Computed values

According to r2SCAN on HSE06 geometries, a Ge substitutional on Ga next to a Cd substitutional on Ga (Ge_Ga–Cd_Ga) in wurtzite gallium mononitride [P6_3mc] (charge +1, spin 1/2, about C1 symmetry, nucleus: Ga with 4 N at 1.93 to 1.95 Å, 1.95 Å from the atom with the most spin, the lower in isotropic coupling's size of 2 such) has a CQ(⁶⁹Ga) of 11.8 MHz and a Voronoi atomic spin population ρ of -0.005 electrons.